Calculated properties

According to a mean-field microkinetic model on rev-vdW-DF2 (worse than guessing on published processes), thermal ALD of Al3Ta on Al-terminated Al3Ta(110) from TaCp(CO)4, then Al(CH3CH(CH2)CH3)3 (doses: 10 Pa for 2 s then 100 Pa for 10 s, with 5 s purges) (remark: this model missed its lab check; the model has no sink for the precursor's carbon, so any that stays limits growth; saturation is unsure, as dense layers rebuild the surface; the cycles deposit an excess of the co-reactant's metal; the co-reactant alone keeps depositing its own metal; not yet steady) has a net growth per cycle of aluminum at a deposition temperature of 400 °C of 6300 atoms/nm².